{"compound": "TiNi2Si3", "space_group": "I4/mmm", "method": "PBEsol", "near-Fermi-level density of states (DOS, window half-width ≈ 0.4 eV) [states/eV per atom]": 0.450}